Calculated properties

ScVCr2O6 (scandium vanadium chromium oxide) (R3, no. 146), substitutional Mg impurity at the Cr site (Mg_{Cr}) (site 1 of 2), substitution level 1/8 / r2SCAN+rVV10 / total spin moment ms of the cell: 14 Bohr magnetons / largest single-site spin moment (m_max): 2.528 Bohr magnetons
LiCa2RuO6 (lithium calcium ruthenium oxide) (P2_1/c, no. 14), neutral Ru-on-Li antisite (Ru_{Li}), calculated in a cell of 40 atoms / HISS / total spin moment ms of the cell: 11 Bohr magnetons / largest single-site spin moment (m_max): 1.873 Bohr magnetons
Mg2Cd2ZnS5 (magnesium cadmium zinc sulfide) (Cm, no. 8), (010) slab, 8.0 Å thick film / DFT (r2SCAN) / ionization potential (IP): 6.5 eV
PdSeS (P3m1, no. 156) / rVV10 / V/N: 20 A^3/atom